Calculated properties

Cr2PtO8 (#12) / r2SCAN+SOC (remark: The undoped crystal's own electrons and holes change the coefficient by 10 μV/K or more up to 10¹⁹ per cm³ at 900 K, and the second set's often at heavier doping and lower temperature too. Those values, of which some even have their sign reversed, hang on the gap, and on giving electrons and holes the same relaxation time. r2SCAN usually makes a gap too narrow. HSE06 gives these bands a gap of 2.12 eV) / intrinsic electrical conductivity divided by the relaxation time at 600 K: 0.00097 ×10¹⁸ per Ω m s / intrinsic electrical conductivity divided by the relaxation time at 900 K: 0.038 ×10¹⁸ per Ω m s
BeRh5Mg2B2 (#127), holes / r2SCAN+SOC (remark: The undoped crystal's own electrons and holes change the coefficient by 10 μV/K or more up to 10²¹ per cm³ at 300 K, up to 10²¹ at 600 K and up to 10²¹ at 900 K, and the second set's often at heavier doping and lower temperature too. Those values hang on the overlap, and on giving electrons and holes the same relaxation time. r2SCAN can close a real gap) / maximum S²σ/τ at 300 K: 0.072 ×10¹⁰ W/(m K² s) / maximum S²σ/τ at 600 K: 0.62 ×10¹⁰ W/(m K² s) / maximum S²σ/τ at 900 K: 2.1 ×10¹⁰ W/(m K² s)